First-principles data

formula, symmetry, theory, net magnetization [Bohr magnetons per atom]
Cs2NiAlMo4O16, P-1, r2SCAN+U, 0.00
Ni(NO3)2, P-1, DFT (PBEsol), 0.00
ordered Mg0.5Hg0.5In2Se4, Pm, r2SCAN+rVV10, 0.00
Cs2Cd2AsI3, P-4m2, r2SCAN+rVV10, 0.00